{"compound": "elementary step *Al(N(CH3)2)F → *Al(N(CH3)2) + *F on the Al termination of RuAl(100)", "method": "rev-vdW-DF2", "remark": "this method puts whole depositions too far uphill", "reaction energy (each species adsorbed separately) [eV]": 0.37}
{"compound": "amorphous InGaZnO4 (cooled at 270 K/ps)", "system": "O atom (bonded to 3 In and 1 Ga at 2.14 to 2.22 Å), defect-free, quenched sample 5", "method": "LAK on r²SCAN geometries", "remark": "such values missed their lab check; a learned potential made the glass; the sign means little, as η is near 1", "quadrupole coupling C_Q of ¹⁷O [MHz]": 1.21}
{"compound": "rutile GeO2", "space_group": "P42/mnm", "system": "substitutional silicon on the germanium site neighboring a germanium vacancy, most favourable atomic arrangement for each defect charge", "method": "HSE06", "remark": "not checked against measurements", "transition level above valence band (-2/-3) [eV]": 1.76, "pressure coefficient of the transition level's height above the valence band (-2/-3) [meV/GPa]": 9, "pressure coefficient of the transition level's depth below the conduction band (-2/-3) [meV/GPa]": 44}
{"compound": "adsorbate-free anatase TiO2(101)", "system": "reaction Ti* + CH3OH(g) → Ti(OCH3)* + H* (on O) at a top Ti atom (originally bonded to 5 O), surface area of 1.55 nm² per cell", "method": "rev-vdW-DF2//r²SCAN+rVV10", "remark": "not checked against measurements", "reaction energy of the ligand's uptake [eV]": -0.83}
{"compound": "amorphous indium gallium zinc oxide with an atomic ratio of In:Ga:Zn = 2:2:1", "system": "O atom (bonded to 2 In and 1 Ga; 2.71 Å from the defect) at interstitial H (charge -1; as H on metal; nearest metals In at 1.8 Å, In at 2.1 Å, Ga at 3.3 Å, Zn at 3.4 Å and In at 3.6 Å)", "method": "r²SCAN", "remark": "not checked against measurements; a learned potential made the glass; usually not the lowest form at this charge; without the cell's charged background, about 0.2 eV higher per unit of positive charge; with the core hole its sign may differ", "initial-state O 1s binding-energy shift (relative to its element's mean in the defect-free film) [eV]": 0.07, "initial-state O 1s binding-energy shift (relative to the same atom without the defect) [eV]": -0.22}
{"compound": "SiI2N(C(CH3)(NCH3))(CH3) adsorbed on Si-terminated IrSi(011) (axes b < a < c)", "method": "rev-vdW-DF2", "remark": "some starts fell apart, so it may be short-lived", "net Bader charge on the adsorbate [e]": 0.13, "work function change on adsorption (one adsorbate per 1.57 nm²) [eV]": -1.05, "highest harmonic wavenumber of the adsorbate [cm-1]": 3073}
{"compound": "the gas-phase reaction W(CO)5(PF3) → W(CO)4(PF3) + CO", "method": "a collision-limit estimate on ωB97M-V//PBE0-D3(BJ)", "remark": "not checked against measurements", "log10 of an upper bound on the high-pressure rate constant in s⁻¹ (200 °C)": -3.2, "log10 of an upper bound on the high-pressure rate constant in s⁻¹ (300 °C)": 0.4, "log10 of an upper bound on the high-pressure rate constant in s⁻¹ (400 °C)": 2.9}
{"compound": "gas-phase adduct of RhCl(PF3)2 with H2O preceding oxidative addition to form RhH(OH)Cl(PF3)2", "system": "singlet state", "method": "ωB97X-D3(BJ)", "O-H distance (bond that the reaction breaks) [Å]": 0.98, "O-H Mayer bond order (bond that the reaction breaks)": 0.92, "Rh-O distance (bond that the reaction forms) [Å]": 2.17, "Rh-O Mayer bond order (bond that the reaction forms)": 0.34, "Rh-H distance (bond that the reaction forms) [Å]": 2.48, "Rh-H Mayer bond order (bond that the reaction forms)": 0.00}
{"compound": "W", "space_group": "Pm-3n", "system": "interstitial hydrogen (H_i) diffusion, excl. tunneling effects", "method": "RPBE + harmonic transition-state theory on rescaled r²SCAN geometries and vibrations", "remark": "the same calculation in r2SCAN missed its lab check on activation energies", "log10 of the diffusivity in m²/s (100 °C)": -10.3, "log10 of the diffusivity in m²/s (400 °C)": -8.7, "log10 of the diffusivity in m²/s (800 °C)": -7.9, "activation energy of diffusion (Arrhenius slope at 400 °C) [eV]": 0.28, "log10 of the diffusion prefactor D0 in m²/s (400 °C)": -6.6}
{"compound": "LuIrSn", "space_group": "P-62m", "system": "r2SCAN structure", "method": "HSE06", "mean Fermi velocity [×10⁵ m/s]": 6.02}
{"compound": "the reaction CH3CH2C(O)CHCHCCH* → CH3CHC(O)CHCHCCH* + H* on Mo(110)", "method": "harmonic transition-state theory on r²SCAN+rVV10//rev-vdW-DF2", "remark": "the same calculation in rev-vdW-DF2 missed its lab check on barriers", "log10 of the forward rate constant in s⁻¹ (200 °C)": 8.6, "log10 of the forward rate constant in s⁻¹ (300 °C)": 9.3, "log10 of the forward rate constant in s⁻¹ (400 °C)": 9.8, "log10 of the backward rate constant in s⁻¹ (300 °C, per site at unit coverages)": 4.2, "log10 of the reaction probability per collision from the gas (300 °C)": 0.0}
{"compound": "wurtzite AlN with 4.17% Zn and 4.17% Hf on the cation sublattice", "system": "zero stress, single Al44Zn2Hf2N48 SQS, lowest-energy unconstrained switching path found, 48 f.u. reversed", "method": "PBEsol", "remark": "not checked against measurements", "switching barrier [meV per formula unit]": 82.8}